First-principles data

Zr2Pd2Cu2GaAl (P-4m2, tetragonal), neutral V_Cu, 32-atom host supercell by r²SCAN -> DOS within ~0.4 eV of EF 0.436 states/eV per atom
PdPt3Si8 (C2/m) by GGA-PBEsol (remark: doubtful: the k-mesh, or the interpolation on it, may be too coarse) -> DOS within ~0.4 eV of EF 0.323 states/eV per atom
Nb2Mo4IrAl (Pm) by DFT-LDA -> DOS within ~0.4 eV of EF 0.992 states/eV per atom
Mg7Sb (P-6m2, hexagonal), neutral V_Mg (site 3 of 3), 48-atom host supercell by r²SCAN (remark: doubtful) -> DOS within ~0.4 eV of EF 0.393 states/eV per atom
cobalt aluminide (CoAl) (P3m1, trigonal) by r²SCAN -> DOS within ~0.4 eV of EF 0.598 states/eV per atom, spin polarization near EF -42.72 %, maximum site-projected spin moment 2.069 μB
luzonite Cu3AsS4, Ga_As, 1 out of 5 by HSE -> DOS within ~0.4 eV of EF 0.306 states/eV per atom
IrPt4Ni7 (P-3m1, trigonal), Co_Ni (site 1 of 4), dopant: Co, 14.3% by HSE (remark: doubtful: the cell isn't fully relaxed) -> DOS within ~0.4 eV of EF 0.430 states/eV per atom, spin polarization near EF -25.64 %, total magnetization of the cell 10.1 μB, maximum site-projected spin moment 2.265 μB
Y2Pt2Bi (P4/mbm, tetragonal), neutral Pt_Y, 30-atom host supercell by r²SCAN -> DOS within ~0.4 eV of EF 0.434 states/eV per atom
HfPd9Zn2 (P4/mmm, tetragonal), Pt_Pd (site 2 of 4), 1 out of 36 by HSE12s -> DOS within ~0.4 eV of EF 0.568 states/eV per atom
K2ScRuO6 (Fm-3m, cubic), Sr_K, 1 out of 8 by r²SCAN -> DOS within ~0.4 eV of EF 0.450 states/eV per atom
Ca2Ir3Si (R-3m, rhombohedral), neutral Ir_Si, 24-atom host supercell by HSE -> DOS within ~0.4 eV of EF 0.419 states/eV per atom
Pt4PdAu (P4/mmm, tetragonal), neutral Pt_Pd, 24-atom host supercell by GGA-PBEsol -> DOS within ~0.4 eV of EF 1.299 states/eV per atom
BiRu2AlO6 (R3, rhombohedral) by DFT-LDA -> DOS within ~0.4 eV of EF 0.603 states/eV per atom, spin polarization near EF -32.66 %, maximum site-projected spin moment 0.744 μB
Rh4CuAl3 (Pmmm), Li substituting for Cu, 1 in 4 by r2SCAN+rVV10 -> DOS within ~0.4 eV of EF 0.360 states/eV per atom
Zr2FeSi2 (C2/m, monoclinic), neutral Fe_Si (9-fold site), 30-atom host supercell by r2SCAN+rVV10 -> DOS within ~0.4 eV of EF 0.646 states/eV per atom, spin polarization near EF -15.33 %, total magnetization of the cell 10.38 μB, maximum site-projected spin moment 2.310 μB
Ti4NiC2 (Cmcm, orthorhombic), Al_Ni, 1 out of 6 by GGA-PBEsol -> DOS within ~0.4 eV of EF 0.619 states/eV per atom
In3Ga3PSb5 (Pmm2, orthorhombic), neutral Ga_Sb (site 2 of 3), 24-atom host supercell by r2SCAN+SOC -> DOS within ~0.4 eV of EF 0.251 states/eV per atom
Al4HfZr2C6 (R3m, rhombohedral), neutral V_Hf, 52-atom host supercell by OFR2 -> DOS within ~0.4 eV of EF 0.274 states/eV per atom
Pd9Cu2Bi (P4/mmm), Au substituting for Pd (site 2 of 4), 1 in 18 by HSE -> DOS within ~0.4 eV of EF 0.485 states/eV per atom
In5Al (Cmmm, orthorhombic), neutral V_In (site 3 of 3), 36-atom host supercell by GGA-PBEsol -> DOS within ~0.4 eV of EF 0.470 states/eV per atom
Ca2IrSn8 (P4/mmm) by DFT-LDA -> DOS within ~0.4 eV of EF 0.389 states/eV per atom
BaAg2GeSe4 (I-42m, tetragonal) by DFT-LDA -> DOS within ~0.4 eV of EF 0.042 states/eV per atom
Mg5Ag6Al (C2/m), neutral Al-on-Ag antisite (next to 6 Ag, 1 Al and 7 Mg), 24-atom cell by HISS -> DOS within ~0.4 eV of EF 0.227 states/eV per atom
BaIr2PdGa4 (R-3m, rhombohedral), neutral V_Ga (13-fold site), 32-atom host supercell by HSE -> DOS within ~0.4 eV of EF 0.365 states/eV per atom
La2Ir4ZnGe3 (P-4m2, tetragonal), neutral N_i, 30-atom host supercell by r²SCAN -> DOS within ~0.4 eV of EF 0.467 states/eV per atom
AgGa6Sn (P4/mmm, tetragonal), neutral V_Ga (next to 2 Ag, 8 Ga and 2 Sn), 32-atom host supercell by r2SCAN+rVV10 -> DOS within ~0.4 eV of EF 0.395 states/eV per atom
A15 V3Sn, Sc_Sn, 1 out of 8 by GGA-PBEsol -> DOS within ~0.4 eV of EF 1.317 states/eV per atom
TaMo3S6Se2 (P-6m2, hexagonal) by HSE06+D3(BJ) -> DOS within ~0.4 eV of EF 0.149 states/eV per atom
PdTeI (P4_2/mmc, tetragonal), Cu_Pd, 1 out of 8 by OFR2 -> DOS within ~0.4 eV of EF 0.475 states/eV per atom
Fe6CoNi (R-3m, rhombohedral), neutral V_Fe (next to 1 Co, 4 Fe and 3 Ni), 32-atom host supercell by r²SCAN -> DOS within ~0.4 eV of EF 0.510 states/eV per atom, spin polarization near EF -47.56 %, total magnetization of the cell 74.06 μB, maximum site-projected spin moment 3.068 μB
indium bismuthide (InBi) (P4/nmm, tetragonal), Se_In, 1 out of 16 by r²SCAN (remark: doubtful: it relaxed to a cell whose proportions differ from the given one's by over 8%) -> DOS within ~0.4 eV of EF 0.328 states/eV per atom
HfZr5Sn2Ge (Amm2, orthorhombic) by GGA-PBEsol -> DOS within ~0.4 eV of EF 0.612 states/eV per atom, enthalpy of mixing ΔH_mix from the P-62m end members Hf6Sn2Ge and Zr6Sn2Ge -12.87 meV atom⁻¹